Task: estimate the PET-MAD-S 1.6 (machine-learned potential) result for OS3Sr4 (space group C2/m, monoclinic) (remark: without LO-TO splitting).
Answer: top optical phonon 317 cm⁻¹

Task: estimate the DFT (PBEsol) result for CdCu4O5 (space group I-4m2, tetragonal) (remark: without LO-TO splitting).
Answer: top optical phonon 452 cm⁻¹

Task: estimate the PET-OMat-S (machine-learned potential) result for B2NP (space group Pmn21) (remark: without LO-TO splitting).
Answer: top optical phonon 982 cm⁻¹

Q: What does DFT-LDA give for Na2Rb2SeTe (space group P4mm, tetragonal) (remark: without LO-TO splitting)?
A: The top optical phonon is 201 cm⁻¹.